Q: What does LDA give for a neutral Te antisite on the Au site in AuGaGeTe4 in I-4 (supercell size: 35 atoms, reference: pure elements) (remark: doubtful: it includes the strain energy of another functional's geometry)?
A: The E_f is 1.32 eV.

Task: estimate the RPBE result for a neutral As monovacancy (site 2 of 2) in As3Ga4P in I-42m (supercell size: 32 atoms, reference: pure elements) (remark: doubtful: it includes the strain energy of another functional's geometry).
Answer: E_f 2.87 eV

Task: estimate the PET-MAD-S 1.6 (machine-learned potential) result for a neutral Sn-on-Si antisite in GeSiCSn in P63mc (32-atom cell, from the pure elements).
Answer: E_f 1.36 eV

Task: estimate the LDA result for a neutral Al-on-B antisite (site 3 of 4) in B4AlNSb4 in Cm (30-atom cell, from the pure elements) (remark: doubtful: it includes the strain energy of another functional's geometry).
Answer: E_f 0.76 eV

Q: What does r2SCAN give for a neutral Nb monovacancy in MoN2Nb in P-6m2 (supercell size: 48 atoms, reference: pure elements)?
A: The E_f is 0.30 eV.

Q: What does LDA give for a neutral O vacancy in alpha-LiAlO2 in R-3m (28-atom cell, from the pure elements)?
A: The E_f is 7.49 eV.

Q: What does SevenNet-l3i5 (machine-learned potential) give for a neutral N monovacancy (next to 1 Hf and 5 Ti) in HfN3Ti2 in I4/mmm (supercell size: 30 atoms, reference: pure elements)?
A: The E_f is 2.86 eV.

Task: estimate the r2SCAN result for a neutral Hf monovacancy in HfSi2Ti in Pmn2_1 (supercell size: 32 atoms, reference: pure elements) (remark: doubtful: it includes the strain energy of another functional's geometry).
Answer: E_f 3.73 eV

Q: What does r2SCAN give for neutral O at an interstitial site in AlIr2Ti in P4/mmm (supercell size: 32 atoms, reference: pure elements)?
A: The E_f is -0.32 eV.

Q: What does r²SCAN+rVV10 give for a neutral C interstitial in trigonal Te in P3221 (27-atom cell, from the pure elements) (remark: doubtful: it includes the strain energy of another functional's geometry)?
A: The E_f is 4.11 eV.

Task: estimate the PBEsol result for a neutral Al antisite on the In site in Al3C3In in P-6m2 (supercell size: 28 atoms, reference: pure elements).
Answer: E_f -0.69 eV

Task: estimate the SevenNet-l3i5 (machine-learned potential) result for a neutral Y monovacancy in InN3ScY in P3m1 (supercell size: 24 atoms, reference: pure elements).
Answer: E_f 6.89 eV

Q: What does PBE give for a neutral Ti monovacancy in lithium niobate-type FeO3Ti (supercell size: 40 atoms, reference: pure elements)?
A: The E_f is 4.77 eV.

Task: estimate the PBEsol result for a neutral Se vacancy (site 5 of 5) in HfZr4Se10 in R-3m (45-atom cell, from the pure elements).
Answer: E_f 0.49 eV

Task: estimate the PBE result for a neutral Mn monovacancy (site 1 of 3) in Mn5O8 in C2/m (Mn-rich environment, 26 atoms per supercell) (remark: doubtful: this method may have relaxed the cell to another structure than the given one).
Answer: E_f 2.66 eV

Task: estimate the PBEsol result for neutral H at an interstitial site in MgO3Zn2 in P3m1 (supercell size: 36 atoms, reference: pure elements) (remark: doubtful: it includes the strain energy of another functional's geometry).
Answer: E_f 0.88 eV

Q: What does PBE+D3(BJ) give for a neutral Se-on-Ga antisite (site 2 of 3) in InGa3TeSe3 in P3m1 (under +2% of biaxial strain in the (0001) plane (on the ordered crystal's own axes), 32-atom cell, from the pure elements)?
A: The E_f is 1.98 eV.

Q: What does MACE-MPA-0 (machine-learned potential) give for neutral B at an interstitial site in C4Nb3Ta in P-6m2 (supercell size: 32 atoms, reference: pure elements)?
A: The E_f is 1.85 eV.

Task: estimate the PBE+D3 result for a neutral Li monovacancy in GaLiSSe in P3m1 (supercell size: 36 atoms, reference: pure elements) (remark: doubtful: it includes the strain energy of another functional's geometry).
Answer: E_f 2.62 eV

Q: What does LDA give for a neutral O monovacancy in cadmium metaarsenate in P-31m (supercell size: 27 atoms, reference: pure elements) (remark: doubtful: it includes the strain energy of another functional's geometry)?
A: The E_f is 4.02 eV.

Task: estimate the PBE+D3(BJ) result for a neutral O monovacancy (site 3 of 3) in GeO8Sn3 in Cmmm (supercell size: 24 atoms, reference: pure elements) (remark: doubtful: it includes the strain energy of another functional's geometry).
Answer: E_f 3.76 eV

Task: estimate the PBEsol result for a neutral Ti monovacancy in Al12NbTaTi2 in Pmmm (supercell size: 32 atoms, reference: pure elements).
Answer: E_f 2.77 eV

Q: What does PBE give for a neutral Sb monovacancy in AlInNSb in P3m1 (supercell size: 36 atoms, reference: pure elements)?
A: The E_f is 0.55 eV.

Task: estimate the PET-OMAD-S (machine-learned potential) result for a neutral Hf monovacancy in HfN4TiZr2 in P4/mmm (supercell size: 32 atoms, reference: pure elements).
Answer: E_f 3.45 eV

Q: What does PBE give for a neutral P monovacancy (next to 3 Nb and 3 Ta) in Nb2P3Ta in P-6m2 (supercell size: 24 atoms, reference: pure elements)?
A: The E_f is 4.20 eV.

Task: estimate the SevenNet-l3i5 (machine-learned potential) result for a neutral O monovacancy (next to 1 Li, 1 Nb and 1 Ta) in Li2NbO6Ta in Amm2 (supercell size: 30 atoms, reference: pure elements).
Answer: E_f 5.08 eV

Q: What does LDA give for a neutral Ge monovacancy in As4Cd2GeSi in I-4 (supercell size: 32 atoms, reference: pure elements) (remark: doubtful: it includes the strain energy of another functional's geometry)?
A: The E_f is 3.39 eV.

Q: What does r2SCAN give for a neutral Zr vacancy in reidite (ZrSiO4) in I41/a (24-atom cell, from the pure elements)?
A: The E_f is 18.03 eV.

Task: estimate the PBE result for a neutral Sb monovacancy in CuAu-I-type AsGa2Sb (supercell size: 32 atoms, reference: pure elements).
Answer: E_f 2.30 eV

Q: What does PBEsol give for a neutral Sn monovacancy (next to 5 S and 1 Se) in a sheet of S7SeSn3Ti (supercell size: 36 atoms, reference: pure elements) (remark: doubtful: it includes the strain energy of another functional's geometry)?
A: The E_f is 3.34 eV.

Task: estimate the LDA result for neutral O at an interstitial site in Mo2S3Te in P3m1 (supercell size: 24 atoms, reference: pure elements) (remark: doubtful: it includes the strain energy of another functional's geometry).
Answer: E_f 0.44 eV

Task: estimate the PBEsol result for neutral Cu at an interstitial site in Ge3Si7 in R3m (Si-rich environment, 30 atoms per supercell) (remark: doubtful: it includes the strain energy of another functional's geometry).
Answer: E_f 1.25 eV